Simulation summary

Within LAK, Ag substituting for Ti in TiTaAl4 (Cmcm) (1 in 6) (remark: doubtful: it includes the strain energy of another functional's geometry) is found to have a substitution energy of 2.3 eV.
Zr(Ti) in N1 Ti1 V2 (#129) (1 in 8) was studied in DFT-HSE06, where its substitution energy equals 0.4 eV.
As substituting for V in V3Co (Pm-3n) (1 in 24) was studied in DFT-HSE06, where its substitution energy equals -0.3 eV.
As(Ge) in Ge6 Hf1 Ti9 (#149) (1 in 12) was studied in SOGGA (remark: doubtful: it includes the strain energy of another functional's geometry), where its substitution energy equals -0.5 eV.
Within DFT-r2SCAN, Se(Te) in La2 N1 Te1 (#66) (1 in 8) is found to have a substitution energy of -0.3 eV.
Within r²SCAN+rVV10+SOC, Sb(Se) (site 1 of 3) in Ge4 S1 Se3 (#4) (1 in 12) (remark: doubtful: it includes the strain energy of another functional's geometry) is found to have a substitution energy of 1.6 eV.
Within r²SCAN+rVV10, Al(Ge) in Cl4 Cs2 F2 Ge1 (#139) (1 in 4) is found to have a substitution energy of -1.8 eV.
Within r²SCAN+D3(BJ), As(Se) (site 5 of 6) in S2 Se6 Ta1 W3 (#6) (1 in 12) is found to have a substitution energy of 1.5 eV.
Ga(Hg) in Hg1 S2 Zn1 (#115) (1 in 8) was studied in PET-OMat-S (machine-learned potential), where its substitution energy equals -0.9 eV.
Within r²SCAN+D3(BJ)-ATM, Ge(Cu) in chalcopyrite CuBSe2 (1 in 10) is found to have a substitution energy of 3.4 eV.
Ca(Ba) in Ba1 Ge2 Sn2 (#139) (1 in 5) was studied in optB88-vdW (remark: doubtful: it includes the strain energy of another functional's geometry), where its substitution energy equals 1.0 eV.
Au substituting for Nb in 2H-NbS2 (P63/mmc) (1 in 8) was studied in rev-vdW-DF2, where its substitution energy equals 4.3 eV.